Calculated properties

O vacancy with 2 N in place of 2 O beside it near the interface of amorphous SiO2 on β-Ga2O3(-201), 1.0 Å from interface 1 on the β-Ga2O3 side by DFT-HSE06 (remark: one site in one model) => net spin polarization N↑ − N↓ in charge state +4 2 μ_B, highest Hirshfeld atomic spin density, on N, q = +4 0.78 μ_B
V_O defect in the interface region of a-ZrO2 on a-SiO2, site in the amorphous ZrO2 film, 4.0 Å off interface 2, CN = 3 (Zr) by DFT-HSE06 (remark: one site in one model) => net spin polarization N↑ − N↓ in charge state -1 1 μ_B, shortest distance between Zr atoms on opposite sides of the vacancy, charge state -1 3.08 Å, highest Hirshfeld atomic spin density, on Zr, q = -1 0.45 μ_B
interstitial O near the interface of a-SiO2 on a-InGaZnO4 (interface model 2), host a-SiO2, depth from interface 2: 0.4 Å, bonded neighbors: 2 O at q = +2, 1 Si and 2 Zn at q = -2 by DFT-HSE06 (remark: one site in one model) => net spin polarization N↑ − N↓ in charge state 0 0.00 μ_B, nearest-neighbor distance of the O atom, to O, charge state 0 1.455 Å, IAO-based partial atomic charge on O at total charge 0 -0.61 e
V_O–Cl pair near the orthorhombic Hf0.5Zr0.5O2(100)/amorphous Al2O3 heterointerface, distance from interface 1 into the amorphous Al2O3: 0.0 Å by DFT-HSE06 (remark: one site in one model) => net spin polarization N↑ − N↓ in charge state 0 1 μ_B, nearest-neighbor distance of the Cl atom, to Al, charge state 0 2.372 Å, IAO-based partial atomic charge on Cl at total charge 0 -0.03 e, highest Hirshfeld atomic spin density, on Zr, q = 0 0.58 μ_B
near-interface V_N, Si3N4 on the polar faces of Al0.25Ga0.75N, Al0.25Ga0.75N(0001) metal face/a-Si3N4 interface 1, 5.5 Å into the Si3N4, at a site bonded to 3 Si by DFT-HSE06 (remark: one site in one model; the defect moves or rebonds away from this site) => net spin polarization N↑ − N↓ in charge state +1 0.00 μ_B, shortest distance between Si atoms on opposite sides of the vacancy, charge state +1 2.32 Å
Ga on As's site near the interface of pseudomorphic In0.5Ga0.5As on InP(001), 9.6 Å into the In0.5Ga0.5As from interface 2, at a site bonded to 2 Ga + 2 In by DFT-HSE06 (remark: one site in one model) => net spin polarization N↑ − N↓ in charge state -1 1 μ_B, nearest-neighbor distance of the Ga atom, to Ga, charge state -1 2.415 Å, IAO-based partial atomic charge on Ga at total charge -1 -0.33 e, highest Hirshfeld atomic spin density, on Ga, q = -1 0.23 μ_B
an O vacancy with added 2 H near the interface of orthorhombic Hf0.5Zr0.5O2(100) on amorphous SiO2, 5.9 Å into the orthorhombic Hf0.5Zr0.5O2 from interface 1 by DFT-HSE06 (remark: one site in one model) => net spin polarization N↑ − N↓ in charge state -4 0.00 μ_B
C on O's site with added H near the interface of amorphous Al2O3 on amorphous InGaZn4O7, 1.9 Å into the amorphous InGaZn4O7 from interface 1 by DFT-HSE06 (remark: one site in one model) => net spin polarization N↑ − N↓ in charge state +3 0.00 μ_B
one B atom on free-standing pristine monolayer 1H-WSe2, where it lands by RPBE-D3(0) on r2SCAN+rVV10 geometries (remark: bonds of the sheet break open) => total spin magnetic moment 1 μ_B
Al vacancy near the interface of pseudomorphic Al0.5Ga0.5N on GaN(0001), interface 2: N-polar GaN(000-1) in contact with Al0.5Ga0.5N, site 3.5 Å into Al0.5Ga0.5N with 4 N neighbours by DFT-HSE06 (remark: one site in one model; the defect moves or rebonds away from this site) => net spin polarization N↑ − N↓ in charge state +4 1 μ_B, shortest distance between N atoms on opposite sides of the vacancy, charge state +4 1.26 Å, highest Hirshfeld atomic spin density, on N, q = +4 0.75 μ_B
N_Si + H near the Si3N4/Si(001) interface, depth in Si = 2.1 Å, relative to interface 1 by DFT-HSE06 (remark: one site in one model) => net spin polarization N↑ − N↓ in charge state -2 0.00 μ_B
an N vacancy with added 2 H near the interface of SiO2 on the polar faces of GaN, 1.3 Å into the GaN from interface 1, the Ga face, (0001), of GaN against SiO2 by DFT-HSE06 (remark: one site in one model; the passivant doesn't stay bonded at the defect; the defect moves or rebonds away from this site; its depth differs with its charge) => net spin polarization N↑ − N↓ in charge state +5 0.00 μ_B
O on C's site with added H near the interface of nitrided SiO2 on the polar faces of 4H-SiC, d = 0.9 Å into 4H-SiC, interface 1, 4H-SiC (0001) (Si face)/nitrided SiO2 by DFT-HSE06 (remark: one site in one model) => net spin polarization N↑ − N↓ in charge state +3 0.00 μ_B
an O vacancy with added H near the interface of amorphous ZrO2 on amorphous Al2O3, 0.9 Å into the amorphous Al2O3 from interface 1 by DFT-HSE06 (remark: one site in one model) => net spin polarization N↑ − N↓ in charge state +1 0.00 μ_B, nearest-neighbor distance of the H atom, to Al, charge state +1 1.650 Å, IAO-based partial atomic charge on H at total charge +1 -0.28 e
O vacancy with 2 N in place of 2 O beside it near the interface of orthorhombic HfO2(100) on amorphous SiO2, 0.7 Å from interface 1, on the orthorhombic HfO2 side by DFT-HSE06 (remark: one site in one model; involves a charge at which two N have bonded as N2 or its anion; the defect moves or rebonds away from this site) => net spin polarization N↑ − N↓ in charge state +3 1 μ_B, highest Hirshfeld atomic spin density, on N, q = +3 0.40 μ_B
an O vacancy near the interface of amorphous HfO2 on monolayer MoS2, 3.0 Å into the amorphous HfO2 from interface 2, at a site bonded to 4 Hf by HSE06+D3(BJ) (remark: one site in one model) => net spin polarization N↑ − N↓ in charge state +1 1 μ_B, shortest distance between Hf atoms on opposite sides of the vacancy, charge state +1 3.30 Å, highest Hirshfeld atomic spin density, on Hf, q = +1 0.28 μ_B
an In vacancy near the interface of Al2O3 on In-terminated InP(001), 3.5 Å into the InP from interface 1, the upper cation-terminated (001) face of InP against Al2O3, at a site bonded to 4 P by DFT-HSE06 (remark: one site in one model) => net spin polarization N↑ − N↓ in charge state -2 1 μ_B, shortest distance between P atoms on opposite sides of the vacancy, charge state -2 3.72 Å, highest Hirshfeld atomic spin density, on P, q = -2 0.67 μ_B
oxygen vacancy with incorporated nitrogen near the interface between amorphous HfO2 and the amorphous Al2O3 beneath it, distance from interface 1 into the amorphous Al2O3: 0.1 Å by DFT-HSE06 (remark: one site in one model; the defect moves or rebonds away from this site) => net spin polarization N↑ − N↓ in charge state +5 0.00 μ_B, nearest-neighbor distance of the N atom, to O, charge state +5 1.189 Å, IAO-based partial atomic charge on N at total charge +5 0.34 e
interstitial oxygen close to the interface between Al2O3 and Al0.25Ga0.75N(0001), 5.9 Å into the Al0.25Ga0.75N from interface 1, the Ga face, (0001), of Al0.25Ga0.75N against Al2O3, bonded to 1 Al + 3 Ga at charge +2, bonded to 1 Al + 2 Ga at charge -2 by DFT-HSE06 (remark: one site in one model; the defect moves or rebonds away from this site) => net spin polarization N↑ − N↓ in charge state +1 1 μ_B, nearest-neighbor distance of the O atom, to Al, charge state +1 1.855 Å, IAO-based partial atomic charge on O at total charge +1 -0.75 e, highest Hirshfeld atomic spin density, on N, q = +1 0.57 μ_B
O vacancy with 2 added H near the interface of Al2O3 on As-terminated GaAs(001), 1.8 Å inside the amorphous Al2O3 layer from interface 1, the top As-terminated (001) GaAs face by DFT-HSE06 (remark: one site in one model) => net spin polarization N↑ − N↓ in charge state 0 0.00 μ_B
As vacancy near the interface of pseudomorphic In0.5Al0.5As on In0.5Ga0.5As(001), in the In0.5Ga0.5As, 9.5 Å away from interface 2, site bonded to 2 gallium and 2 indium atoms by DFT-HSE06 (remark: one site in one model) => net spin polarization N↑ − N↓ in charge state +2 1 μ_B, shortest distance between In atoms on opposite sides of the vacancy, charge state +2 3.87 Å, highest Hirshfeld atomic spin density, on In, q = +2 0.24 μ_B
N on Si's site near the interface of pseudomorphic Si0.75Ge0.25 on Si(001), 2.4 Å on the Si side of interface 1, site bonded to 4 Si atoms by DFT-HSE06 (remark: one site in one model) => net spin polarization N↑ − N↓ in charge state -1 0.00 μ_B, nearest-neighbor distance of the N atom, to Si, charge state -1 1.814 Å, IAO-based partial atomic charge on N at total charge -1 -0.99 e
As_Ga defect near the Al2O3/In0.5Ga0.5As(001) interface with cation termination, In0.5Ga0.5As side of interface 1 (upper cation-terminated (001) face, against Al2O3), 3.1 Å deep, coordinated by 4 As by DFT-HSE06 (remark: one site in one model) => net spin polarization N↑ − N↓ in charge state +2 0.00 μ_B, nearest-neighbor distance of the As atom, to As, charge state +2 2.417 Å, IAO-based partial atomic charge on As at total charge +2 0.35 e
interstitial O defect in the near-interface region of an amorphous HfO2/monolayer WS2 stack, depth of 3.7 Å in amorphous HfO2 from interface 2, 2 Hf neighbor(s) in charge state 0, 4 Hf neighbor(s) in charge state -2 by HSE06+D3(BJ) (remark: one site in one model; its depth differs with its charge) => net spin polarization N↑ − N↓ in charge state -2 0.00 μ_B, nearest-neighbor distance of the O atom, to Hf, charge state -2 2.059 Å, IAO-based partial atomic charge on O at total charge -2 -0.81 e